Task: estimate the HSE06+BSE result for SnLiNaF6 [P312, no. 149].
Answer: binding energy of the first direct exciton 2.675 eV, excitation energy of the lowest-lying bright excitonic state 5.425 eV and BSE refractive index at 589 nm 1.508

Q: What does HSE06+BSE give for Ca2AlNbO6 [C2/m]?
A: The binding energy of the first direct exciton is 1.021 eV and the BSE refractive index at 589 nm is 2.133.

Q: What does HSE06+BSE give for HgCsN3O6 [R3, no. 146] (-3% equibiaxial strain in (0001))?
A: The binding energy of the first direct exciton is 1.998 eV and the excitation energy of the lowest-lying bright excitonic state is 2.906 eV.

Task: estimate the HSE06+BSE result for HfCs2F4Br2 [C2/m, no. 12] (+1% equibiaxial strain in (001)).
Answer: binding energy of the first direct exciton 1.986 eV, excitation energy of the lowest-lying bright excitonic state 4.649 eV and BSE refractive index at 589 nm 1.715

Task: estimate the HSE06+BSE result for VNbO5 [P4/nmm, no. 129].
Answer: binding energy of the first direct exciton 0.581 eV

Task: estimate the G0W0+BSE result for SiH8 [I-4m2, no. 119] (at 1 GPa).
Answer: binding energy of the first direct exciton 2.133 eV, excitation energy of the lowest-lying bright excitonic state 9.097 eV and BSE refractive index at 589 nm 1.543

Q: What does HSE06+BSE give for NaAl2TaO6 [R-3]?
A: The binding energy of the first direct exciton is 1.461 eV, the excitation energy of the lowest-lying bright excitonic state is 4.925 eV and the BSE refractive index at 589 nm is 2.028.

In the lab, SiO2 (quartz) shows a refractive index of 1.544 (white light). In the lab, SiO2 (α-quartz, P3121) shows an exciton binding energy of 0.6 eV (single crystal, approximate, absorption edge minus first exciton peak).
Q: What does HSE06+BSE give for SiO2 [P2_1, no. 4]?
A: The binding energy of the first direct exciton is 1.349 eV and the BSE refractive index at 589 nm is 1.549.

Experimentally, unstrained W2AlNaO8 (orthorhombic) has a refractive index of 1.702 (at 589 nm, greatest principal value).
Q: What does HSE06+BSE give for W2AlNaO8 [P-3m1, no. 164] (using the InAlW2O8 cell parameters)?
A: The binding energy of the first direct exciton is 2.866 eV, the excitation energy of the lowest-lying bright excitonic state is 3.735 eV, the R(589 nm) is 7.389 % and the optical constant n at 589 nm is 1.747.

Task: estimate the HSE06+BSE result for SnZrSi2O8 [I-4, no. 82].
Answer: binding energy of the first direct exciton 0.626 eV, excitation energy of the lowest-lying bright excitonic state 4.191 eV, energy at which optical absorption first reaches 10 per micrometre 4.098 eV, R(589 nm) 11.99 % and optical constant n at 589 nm 2.059

Task: estimate the HSE06+BSE result for ilmenite-type TiZnO3 [R-3, no. 148].
Answer: binding energy of the first direct exciton 0.420 eV and BSE refractive index at 589 nm 2.421

Task: estimate the HSE06+BSE result for SnCaTeO6 [P312, no. 149].
Answer: binding energy of the first direct exciton 1.046 eV, excitation energy of the lowest-lying bright excitonic state 3.904 eV and BSE refractive index at 589 nm 1.913